Within ωB97M-V//ωB97X-D3(BJ), the gas-phase reaction Si(CH3)3(NHSi(CH3)3) + Si(OH)(CH3)(OSiH3)2 → Si(CH3)(OSiH3)2(OSi(CH3)3) + Si(CH3)3(NH2) (second reactant: a molecular model of a silanol beside a methyl; surface modeled: a low-k organosilicate) (remark: not checked against measurements) is found to have an enthalpy of reaction at 298 K of -61.2 kJ mol⁻¹, a ΔG_rxn (100 °C, 1 bar) of -57.0 kJ mol⁻¹, a ΔG_rxn (200 °C, 1 bar) of -55.9 kJ mol⁻¹, a ΔG_rxn (300 °C, 1 bar) of -54.8 kJ mol⁻¹ and a ΔG_rxn (400 °C, 1 bar) of -53.7 kJ mol⁻¹.
Within r2SCAN+rVV10, the etch step (*Si)2(*SiF)SnF + HF(g) → (*Si)(*SiF)SnF2 + *SiH (HF breaking the Sn-Si back bond; Sn in place of the reacting Si atom) on Si(100)-(2×1), with one F on each dimer atom (1.18 nm² cell) (remark: this method missed its lab check on barriers) is found to have an Ea (from the adsorbed state) of 1.62 eV, a transition-state energy minus the sum of the isolated reactant energies of 0.95 eV and a backward activation energy Ea,b of 0.95 eV.
A vacancy on the zinc sublattice (V_Zn) in InGaZnO₄ (space group P2/m, no. 10) (Ga and Zn ordered in rows, charge -1, spin 1/2, about Cs symmetry, nucleus: Ga with 5 O at 1.85 to 2.18 Å, 4.46 Å from the atom with the most spin, mean of 2 alike) was studied in DD-PBE0 on HSE06 geometries (remark: this charge is never the stable one), where its CQ(⁶⁹Ga) equals 15.2 MHz and its Voronoi atomic spin population ρ equals 0.000 electrons.
Within r2SCAN+rVV10, the reaction Si-O + HF → Si-F + H-O of one molecule with one Si-O bond in low-density a-SiO₂ (at one 1.62 Å bond picked for a low transition state, with the attacked Si bonded to 4 O, and the leaving O to 2 Si at an angle of 129° to the bond, at the transition state) (remark: the glass is a bond-switching model; the attacked bond doesn't fully break) is found to have a partial charge of the attacked silicon from Bader analysis of 3.27 e, an atoms-in-molecules (AIM) net charge of the leaving oxygen of -1.57 e, a Bader effective charge of the F atom originating from the molecule of -0.79 e and a q_Bader(transferred H) of 0.69 e.
the reaction [GaCl₃(H₂O)](aq) ⇌ [GaCl₃(OH)]⁻(aq) + H⁺(aq) was studied in ωB97M-V/SMD//B3LYP-D4 with 12 explicit outer waters (remark: this method missed its lab check; the method's mean absolute error on like measurements is 1.6 log units), where its acid ionization constant (pK_a) at 25 °C equals 1.7 and its ΔG°_rxn(25 °C) equals 9.7 kJ mol⁻¹.
A Ga atom (bonded to 5 O; 3.05 Å from the defect) at interstitial H (charge +1; as a hydroxyl; nearest metals Ga at 2.4 Å, Ga at 2.7 Å, In at 2.7 Å, Zn at 2.8 Å and Ga at 2.9 Å) in amorphous indium gallium zinc oxide with an atomic ratio of In:Ga:Zn = 2:3:1 was studied in r²SCAN (remark: such values missed their lab check; a learned potential made the glass), where its gallium-71 quadrupolar coupling C_Q equals 19.3 MHz and its quadrupolar asymmetry parameter ηQ equals 0.04.
one Mg atom on free-standing monolayer 1H-WSe2 with a vacancy of one W and three of its Se neighbours (cut from the upper face) (where it lands from above, in a periodic sheet of 77 atoms) was studied in r2SCAN+rVV10, where its energy of the highest occupied state referenced to the atom-side vacuum level equals -5.19 eV and its energy of the lowest unoccupied state referenced to the atom-side vacuum level equals -4.62 eV.
the gas-phase reaction TiCpI3 → TiCpI2 + I was studied in PBE0-D3(BJ), where its enthalpy of bond dissociation at 298 K equals 208.0 kJ mol⁻¹ and its molar reaction entropy Δ_rS_m at 298 K and 1 bar equals 165 J/(mol K).
O-doped Rh(111)/bcc Ta(110) coincidence interface (one solute atom per 0.75 nm², matched at 6:5 surface cells, rotated by 19.5°, Ta strained by -0.4% and -2.4%) was studied in r²SCAN (remark: this method missed its lab check; an idealized interface, with no sites tried inside the Ta; the host has moments that may be an artifact; the conductor would break within itself first), where its change in Griffith work of interfacial separation per solute atom (Rice-Wang, negative if embrittling), solute on the rhodium fracture surface equals 1.43 eV and its change in the Griffith work of interfacial separation due to the solute (solute on the Rh fracture surface) equals 0.31 J/m^2.
Within r2SCAN+rVV10, the reaction [C4H10O3Si]H* + RuO4 → [C4H10O3Si]ORuO2(OH)* at a full inhibitor layer of butyltrihydroxysilane (bound by Si(nBu)(OH)3 + NH2* → SiC4H11O3* + NH3; 3.4 per nm²) on a-Si₃N₄ slab terminated by NH₂ (4.3 nm⁻²) and NH (4.3 nm⁻²) (1.16 nm² cell) (remark: not checked against measurements; its edge-sharing tetrahedra may be unusually reactive; one patch of a glass that a learned potential made; the slab has a lower form) is found to have a transition-state level, with the zero of energy at the separated reactants of 0.43 eV, an activation barrier relative to the adsorbed state of 0.88 eV and a reaction energy before product desorption, relative to the separated reactants of -1.30 eV.
Within r2SCAN+rVV10, the reaction B-N + NH3 → B-NH2 + H-N of one molecule with one B-N bond in sp²-bonded amorphous BN (at one 1.46 Å bond picked as typical, with the attacked B bonded to 3 N, and the leaving N to 3 B at angles of 106° and 128° to the bond) (remark: the glass is a bond-switching model; other bonds change too; the highest of 2 saddles) is found to have a zero-point correction to ETS, with the free gas and the empty glass as reference of 0.06 eV.
loss of CO⁺ from gaseous SnCl₂(CO)⁺ to leave neutral SnCl₂ was studied in ωB97M-V//ωB97X-D3(BJ) (remark: not checked against measurements), where its 0 K dissociation energy equals 4.93 eV.